Computed values

r2SCAN gives an ordered alloy formed by replacing 1 out of every 8 As atoms with Te in GaAs (space group F-43m, no. 216) (neutral Ga8As7Te cell of symmetry F-43m) (remark: good to about 1 Å³) a (V_alloy − V_host) per Te atom of 19.7 Å3.